Calculated properties

According to r2SCAN, Ca3Ta2O8 (space group I41/a) has a field gradient Vzz (Ta) of 21.9 ×10²¹ V/m², a field gradient's asymmetry (Ta) of 0.41, a quadrupole coupling size (Ta) of 1678 MHz and a highest NQR line (Ta) of 353 MHz. According to r2SCAN+rVV10, Ac2GeTe (space group R-3m) has a field gradient Vzz (Ac) of 2.49 ×10²¹ V/m², a field gradient's asymmetry (Ac) of 0.00, a field gradient Vzz (Ge) of 1.54 ×10²¹ V/m², a field gradient's asymmetry (Ge) of 0.00, a quadrupole coupling size (Ge) of 7.28 MHz and a highest NQR line (Ge) of 1.21 MHz. According to r2SCAN+rVV10, C6H7ClINO4 (space group P-1) has a field gradient Vzz (N) of 1.80 ×10²¹ V/m², a field gradient's asymmetry (N) of 0.30, a quadrupole coupling size (N) of 0.890 MHz, a highest NQR line (N) of 0.734 MHz, a field gradient Vzz (I) of 110 ×10²¹ V/m² and a field gradient's asymmetry (I) of 0.08. According to r2SCAN, ZnSnTeO6 (space group P-31c) has a field gradient Vzz (Te) of 4.31 ×10²¹ V/m², a field gradient's asymmetry (Te) of 0.00, a field gradient Vzz (O) of -11.8 ×10²¹ V/m², a field gradient's asymmetry (O) of 0.72, a quadrupole coupling size (O) of 7.32 MHz and a highest NQR line (O) of 2.03 MHz. At the r2SCAN level, HfNbAl6 (space group P4/mmm) shows a field gradient Vzz (Hf) of -10.0 ×10²¹ V/m², a field gradient's asymmetry (Hf) of 0.00, a quadrupole coupling size (Hf) of 818 MHz, a highest NQR line (Hf) of 175 MHz, a field gradient Vzz (Nb) of -8.89 ×10²¹ V/m² and a field gradient's asymmetry (Nb) of 0.00. According to r2SCAN, Mo3Fe (space group Cmmm) has a field gradient Vzz (Fe) of -1.47 ×10²¹ V/m² and a field gradient's asymmetry (Fe) of 0.77. According to r2SCAN+U, K2CeAlSi4O12 (space group C2/c) has a field gradient Vzz (Al) of -0.83 ×10²¹ V/m², a field gradient's asymmetry (Al) of 0.98, a quadrupole coupling size (Al) of 2.96 MHz and a highest NQR line (Al) of 0.785 MHz. According to r2SCAN, Y2CoIrAl4 (space group Amm2) has a field gradient Vzz (Co) of -1.71 ×10²¹ V/m², a field gradient's asymmetry (Co) of 0.97, a quadrupole coupling size (Co) of 17.4 MHz and a highest NQR line (Co) of 3.35 MHz.